First-principles data

formula & case & theory & remark & quadrupole coupling C_Q of ⁶⁷Zn [MHz] \\
\hline
amorphous InGaZnO$_{4}$ cooled from the melt at 3 K/ps & Zn atom (bonded to 4 O; 3.48 Å from the defect) at an O vacancy holding two H (charge 0; as two H on metals; the missing O was bonded to 2 In and 1 Ga; nearest metals Ga at 1.9 Å, In at 2.0 Å, In at 2.5 Å, Zn at 3.1 Å and Ga at 3.4 Å) & LAK on r2SCAN geometries & such values missed their lab check; a learned potential made the glass; the sign means little, as η is near 1 & -21.2 \\